First-principles data

Substitutional Y on the Ta site at the 1/2⟨111⟩ screw dislocation in cubic tantalum (space group Im-3m) (b = 1/2⟨111⟩, line direction ⟨111⟩, defect spacing of 8.5 Å along the line) was studied in RPBE on PBEsol geometries (remark: the same calculation in r2SCAN missed its lab check), where its Eb to the dislocation, positive if attractive equals 0.36 eV.
An O atom (bonded to 2 Ga and 1 Zn; 2.99 Å from the defect) at an O vacancy with one H 3.5 Å away (charge -1; as H on metal; the missing O was bonded to 1 In and 3 Zn; the metals nearest to the vacant site are In at 1.6 Å, In at 1.8 Å, Zn at 2.0 Å, Zn at 3.6 Å and In at 3.9 Å) in a-InGaZnO4 (cooling rate 270 K/ps) was studied in LAK on r2SCAN geometries (remark: such values missed their lab check; a learned potential made the glass; metals trap two of the electrons, and in HSE06 such forms are almost never as stable as charge +1; includes a lasting rearrangement of the glass), where its C_Q (e²qQ/h) of ¹⁷O equals -2.94 MHz.
Within transition-state theory on r2SCAN+rVV10, the etch step ClF3(g) → ClF (near the surface, with no covalent bond to it) + F (held as an anion, near the surface but with no covalent bond to it) + F (on the site's own Si), with the surface's Si-Si parted (the first reaction of ClF3 near the Si-Si dimer bond of (*Si)2(*SiCl)SiCl) on Si(100)-2×1 with the dangling bond of every dimer atom saturated by one Cl (supercell cross-section 1.18 nm²) (remark: this method missed its lab check on barriers; a spin crossing wasn't calculated; another bond may react more easily; the path was followed in a higher electronic state) is found to have a log10 reaction rate (s⁻¹ per free site, from gas, 1 Torr, 25 °C) of 1.3, a log10 reaction rate (s⁻¹ per free site, from gas, 1 Torr, 250 °C) of 1.4, a log10 reaction rate (s⁻¹ per free site, from gas, 1 Torr, 600 °C) of 1.7, a log₁₀[k(25 °C)/s⁻¹] for reaction from the adsorbed complex of 8.6, a log₁₀[k(250 °C)/s⁻¹] for reaction from the adsorbed complex of 10.4 and a log₁₀[k(600 °C)/s⁻¹] for reaction from the adsorbed complex of 11.4.
SiH3N(CH3)2* dissociation into SiH2N(CH3)2* + H* on ScSi(010) (Sc/Si termination, c < a < b setting) was studied in r2SCAN+rVV10//rev-vdW-DF2 (remark: the same calculation in rev-vdW-DF2 missed its lab check; no saddle, as the path falls straight to the products), where its Ea along the proposed path (from the adsorbed reactant) equals 0.19 eV and its peak energy of the proposed reaction pathway with respect to the gaseous reactant equals -1.66 eV.
Within PBE0-D3(BJ)/SMD//B3LYP-D4 with 12 explicit outer waters, the aqueous equilibrium [Mg(C6H6O7)(H2O)3] ⇌ [Mg(C6H5O7)(H2O)3]⁻ + H⁺ (ligand, in any protonation state: citrate) (remark: the same calculation in ωB97M-V/SMD missed its lab check; the method's mean absolute error on like measurements is 2.2 log units) is found to have an ionisation constant pKa at 25 °C of 1.0.
Within DD-PBE0 on HSE06 geometries, a defect pair of N substituting for O and P substituting for Si in tetragonal zirconium silicate (space group I4_1/amd) (charge -1, spin 1/2, about C1 symmetry, nucleus: O with 1 Si at 1.61 Å and 2 Zr at 2.19 to 2.20 Å, 2.2 Å from the atom with the most spin) (remark: this charge is never the stable one) is found to have a ¹⁷O isotropic hyperfine coupling constant of 6.25 MHz, an anisotropic ¹⁷O hyperfine coupling constant b (A∥ = a + 2b) of -1.76 MHz and a Voronoi atomic spin population ρ of 0.040 electrons.
A Si atom (bonded to 3 O at 1.61 to 1.70 Å and 1 Si at 2.38 Å; 1.1 Å from the defect's centre; 1.2 Å into the amorphous SiO2 from the SiO2/HfO2 interface nearest the channel's upper face) at an O vacancy (charge 0; 1.6 Å into the amorphous SiO2 from the SiO2/HfO2 interface nearest the channel's upper face) in a stack of HfO2-on-SiO2 dielectric stack on the (001) surface of silicon was studied in PBEsol ΔSCF on HSE06 geometries (remark: atoms' shifts narrowly missed their lab check; one small model of the interface; a final state kept from drawing electrons into an empty level; the frozen core made Si's shifts 12% too large in test molecules; includes this model's interface dipole), where its Si 2p core-level shift relative to the mean binding energy inside defect-free Si equals 3.03 eV, its initial-state component of the Si 2p binding-energy shift, referenced to the average peak position inside the pristine silicon equals 1.43 eV and its screening contribution to the Si 2p binding-energy shift with respect to the average inside the silicon without the defect equals 1.60 eV.
Within optB88-vdW//rev-vdW-DF2, the reaction SiIN(CH3)2* → N(CH3)2* + SiI* on Mo/Si-terminated tetragonal MoSi2(110) (remark: not checked against measurements; an adsorbate has partly split) is found to have a reaction energy with each species adsorbed separately of 0.34 eV.
The removal of one surface atom as H2O(g) on reconstructed clean β-Ga2O3(010) surface after adsorption of 7.3 HBr molecules per nm² (1.37 nm^2 surface supercell) was studied in RPBE//r2SCAN+rVV10 (remark: not checked against measurements; a rebuilt layer, which a real surface needn't reach; an upper bound), where its ΔE_rem (minimum over sites found, any ligands supplied by the surface) equals 1.23 eV.
Within HSE, Au substituting for Te in α-tellurium dioxide (space group P4_12_12) (remark: a further charge may be stable) is found to have an upper limit of the stable charge-state range of 1 e.
Ni substituting for Al in rhombohedral lanthanum aluminate (most stable configuration of each charge state) was studied in DD-r2SCAN (remark: rough, as the host's stress is far from linear; not checked against measurements), where its pressure coefficient of the (0/-1) transition level relative to the valence band maximum equals 33 meV/GPa and its d[EC − ε(0/-1)]/dP equals -41 meV/GPa.
Bi on Si's site in Mo3Si (space group Pm-3n) (rich limits set by the pure elements or spontaneous vacancies, ignoring other compounds) was studied in PBEsol on r2SCAN geometries (remark: not checked against measurements), where its defect formation energy of dissolved Bi, Mo-rich chemical potentials, bulk Bi reference equals 2.27 eV and its defect formation energy of dissolved Bi, Si-rich chemical potentials, bulk Bi reference equals 3.75 eV.
an N vacancy plus H close to the interface between Al2O3 and the (0001) face of GaN (at a depth of 1.5 Å in GaN, measured from interface 1 between its Ga face (0001) and Al2O3) was studied in r²SCAN (remark: one site in one model; the defect moves or rebonds away from this site; includes a wider rearrangement of the stack; the passivant doesn't stay bonded at the defect; its depth differs with its charge; not checked against measurements), where its dissociation energy for release of a free H atom, defect charge q = +3 in both initial and final states equals 0.96 eV, its dissociation energy for release of a free H atom, defect charge q = +2 in both initial and final states equals 2.87 eV, its energy cost of removing the bound H as a free atom with the Fermi energy at the valence band edge Ev of GaN equals 2.80 eV and its energy released on binding a free H atom with the Fermi level in the middle of the GaN band gap equals 2.09 eV.
Within rev-vdW-DF2, the reaction RuCp2* → Ru(cyclo[CCHCHCHCH])(Cp)* + H* on Al-terminated RuAl(100) precovered with 14.9 Al per nm² (cell cross-section 1.61 nm^2) (remark: this method missed its lab check on clean surfaces' barriers; the layer is metastable; DFT didn't follow the whole path; it binds differently on the clean surface) is found to have a change in apparent activation energy relative to the clean surface, both measured from the gas phase of -0.09 eV.
Within r2SCAN+rVV10, one Xe atom in amorphous SiBCN (hydrogen content 8 at.%, cell composition Si28B24N54C8H10) (one amorphous cell, at the diffusion path's bottleneck, nearest atom 1.73 Å from its center in the gas-free matrix, minimum penetrant–matrix distance Xe–H 2.35 Å) (remark: not checked against measurements; the glass is a bond-switching model; bonds of the glass change; what the saddle joins is unconfirmed; a structure isn't fully relaxed; the barrier is only a lower bound for its path; one of the path's saddles is unconfirmed, so the barrier may be too low) is found to have a gas permeation barrier, taken as the maximum insertion energy along the easiest path through the glass with respect to the free gas of 6.15 eV and a ZPE-corrected minus uncorrected permeation barrier of 0.02 eV.
Within PBEsol on r2SCAN geometries, the recoil ejection of CuH from the surface of clean Cu(111) + 1.5 H/nm² (kick along the outward normal to the group CuH as a whole with ligands that it shared with its neighbours, which has 9 Cu-Cu and 2 H-Cu bonds to the surface and whose Cu lies 0.96 Å below the highest atom, 0.66 nm² cell at 0 K) (remark: the same calculation in r2SCAN missed its lab check on differences between elements' cohesive energies) is found to have a ΔE for removal of neutral CuH to infinity (all atoms frozen) of 5.00 eV.